Calculated properties

[DFT (PBEsol)] TiAuZn2 [F-43m]: lowest optical phonon at the zone centre (negative if imaginary) = 120.5 cm⁻¹
[DFT (PBEsol)] Li2HCl [R-3m]: lowest optical phonon at the zone centre (negative if imaginary) = 231.3 cm⁻¹
[DFT (PBEsol)] cubic intermetallic MnAu2Ga [Fm-3m]: lowest optical phonon at the zone centre (negative if imaginary) = 84.16 cm⁻¹
[PET-OMAD-S (machine-learned potential)] tetragonal intermetallic YTaAl [P4/nmm]: lowest optical phonon at the zone centre (negative if imaginary) = 104.4 cm⁻¹
[SevenNet-l3i5 (machine-learned potential)] monoclinic intermetallic RhNi5Cu6 [P2/m]: lowest optical phonon at the zone centre (negative if imaginary) = 71.68 cm⁻¹
[DFT (PBEsol)] Ga2MnWO8 [Cmmm]: lowest optical phonon at the zone centre (negative if imaginary) = 26.08 cm⁻¹
[SevenNet-0 (machine-learned potential)] monoclinic Sr2ScBiO6 (strontium scandium bismuth oxide) [P21/c]: lowest optical phonon at the zone centre (negative if imaginary) = 76.27 cm⁻¹
[PET-OMAD-S+D3(BJ) (machine-learned potential)] triclinic ordered ReS0.5Te1.5 [P-1]: lowest optical phonon at the zone centre (negative if imaginary) = 86.74 cm⁻¹
[DFT (PBEsol)] cubic intermetallic PtCuAl [F-43m]: lowest optical phonon at the zone centre (negative if imaginary) = 185.8 cm⁻¹
[Stillinger-Weber (force field)] trigonal ordered Hg0.5Zn0.5S0.75Te0.25 [P3m1]: lowest optical phonon at the zone centre (negative if imaginary) = 35.05 cm⁻¹
[PET-MAD-S 1.6 (machine-learned potential)] Ti2WSi2 [P4/mbm]: lowest optical phonon at the zone centre (negative if imaginary) = 98.55 cm⁻¹
[DFT (PBEsol)] tetragonal intermetallic Mn5ZnGa2 [I4/mmm] (remark: doubtful): lowest optical phonon at the zone centre (negative if imaginary) = 145.8 cm⁻¹